DFT results

Compound & Symmetry & Case & Functional & Ionization potential (IP) [eV] & measured \\
\hline
(101)-oriented CaNiO7P2 surface & P-1 & top layer 2 O, then Ni, from the bulk band edges & r2SCAN+U & 7.98 & - \\
rock-salt AgCl & Fm-3m & (311) surface, ending in half a plane of Ag over Cl, from the bulk band edges & HSE06 & 7.09 & AgCl (Fm-3m): ionisation energy = 7.55 eV (UPS) \\
(0001)-oriented beryllium oxide surface & P6_3/m & top layer BeO, then BeO, from the bulk band edges & HSE06 & 8.52 & - \\
(001)-oriented Ag3F12Sb surface & P-1 & top layer a half layer of F, then F and F, from the bulk band edges & r²SCAN & 7.94 & - \\
(110)-oriented GeInO6Sb surface & P4_2nm & top layer 2 O, then O, from the bulk band edges & HSE06 & 8.97 & - \\
(010)-oriented BiMg2O6V surface & Cmcm & top layer 2 O, then V, from the bulk band edges & HSE06 & 9.28 & - \\
(110)-oriented zircon-type yttrium arsenate surface & - & top layer 2 O, then YAs, from the bulk band edges & r²SCAN & 8.37 & - \\
(10-11)-oriented 14H-silicon carbide surface & P3m1 & top layer SiC (out of Si3C3), then Si, C (out of SiC), Si (out of SiC), C, Si2C2 (out of Si3C3), Si, SiC, C, Si, C, SiC2 (out of Si2C2) and Si3C3, from the bulk band edges & r²SCAN & 5.68 & SiC (phase not stated): ionisation energy = 6.5 eV (approximate value) \\
(101)-oriented gadolinium molybdate surface & P-42_1m & top layer O, then O and O, from the bulk band edges & HSE06 & 8.43 & - \\
Ag2CuVTe4 & P-42m & (111) surface, ending in V over Te, from the bulk band edges & HSE06 & 4.47 & - \\
CaAsO3 & P-1 & (001) surface, ending in AsO2 over As, from the bulk band edges & r²SCAN & 7.01 & - \\
(112)-oriented FSb3Sr5 surface & I4/mcm & top layer a half layer of Sr2F2, then Sr, from the bulk band edges & HSE06 & 2.57 & - \\